{"compound": "Bi₂Hf₄Ir₃Pt₂ScSn₂Te", "space_group": "Imm2", "method": "r2SCAN meta-GGA", "bulk modulus B [GPa]": 145}
{"compound": "Hf2Ti3NbN6", "space_group": "C2/m", "method": "r2SCAN meta-GGA", "bulk modulus B [GPa]": 284}
{"compound": "Al₃Ba₂Ga₃O₁₂Sr₂Te", "space_group": "P23", "method": "r2SCAN meta-GGA", "bulk modulus B [GPa]": 82}
{"compound": "SSc₂Se₂", "space_group": "R3̄m", "method": "r²SCAN+rVV10", "bulk modulus B [GPa]": 38}
{"compound": "Al₂CuTi", "space_group": "P4/mmm", "method": "r2SCAN meta-GGA", "bulk modulus B [GPa]": 127}
{"compound": "CdHg₂Se₄Zn", "space_group": "P4̄2m", "method": "r²SCAN+rVV10", "bulk modulus B [GPa]": 57}
{"compound": "AsClO", "space_group": "P2₁2₁2₁", "method": "r²SCAN+D4", "bulk modulus B [GPa]": 11}
{"compound": "Na9Cu7O8", "space_group": "Amm2", "method": "r²SCAN+U", "bulk modulus B [GPa]": 49}
{"compound": "LiZnInAsP", "space_group": "Pmm2", "method": "r2SCAN meta-GGA", "bulk modulus B [GPa]": 63}
{"compound": "AsCu₃O₃", "space_group": "R3c", "system": "non-spin-polarized", "method": "r²SCAN+U", "bulk modulus B [GPa]": 19}
{"compound": "Bi₃Sb₄", "space_group": "R3̄m", "method": "r²SCAN+D4", "bulk modulus B [GPa]": 58}
{"compound": "Al2BiP", "space_group": "I-42d", "method": "r2SCAN meta-GGA", "bulk modulus B [GPa]": 64}